Computed values

| formula | case | functional | remark | result |
|---|---|---|---|---|
| Cl-covered Si(110) | reaction SiCl2(g) + Cl* → SiCl3* (insertion in a surface bond) at a surface Si atom, 1.25 nm² cell | RPBE//r2SCAN+rVV10 | not checked against measurements; includes the strain of a crowded layer | energy barrier measured from the adsorbed state 1.74 eV; E<sub>TS</sub> − E(separated reactants) 1.91 eV; reverse activation barrier E<sub>a</sub>(rev) 1.71 eV; energetic span δE, max(E<sub>j</sub> − E<sub>i</sub>) with state j after state i 1.91 eV |
| hydroxylated (101) surface of α-cristobalite SiO<sub>2</sub>, 4.9 OH nm⁻², all single silanols | reaction O-SiMe2(NMe2)* + NH2 → O-SiMe2(NMeCH2)* + NH3 (hydrogen abstraction by a radical; following O-H* + SiMe2(NMe2)2 → O-SiMe2(NMe2)* + HNMe2; the grafted Si is bonded to one O of the surface), lateral cell area of 1.63 nm² | rev-vdW-DF2//r2SCAN+rVV10 | not checked against measurements; depends on whether the radical takes a hydrogen bond | energy barrier measured from the adsorbed state -0.03 eV; E<sub>TS</sub> − E(separated reactants) -0.19 eV; reverse activation energy from the adsorbed products 0.66 eV; effective energy barrier including the desorption step (largest climb from any state to any later state) 0.17 eV |
| Si(110) surface with all other surface sites capped by H | reaction SiH2Cl2(g) → SiHCl2* + H* (dissociative adsorption; SiHCl2 goes to the Ge atom and H to the Si atom) at two bonded surface atoms (bare Si and bare Ge), lateral cell area of 1.25 nm² | HSE06-D3(BJ)//r2SCAN+rVV10 with a CCSD(T) cluster correction | r2SCAN+rVV10 missed its lab check on barriers | energy barrier measured from the adsorbed state 0.53 eV; E<sub>TS</sub> − E(separated reactants) 0.10 eV; reverse activation barrier E<sub>a</sub>(rev) 2.36 eV; energetic span δE, max(E<sub>j</sub> − E<sub>i</sub>) with state j after state i 0.53 eV |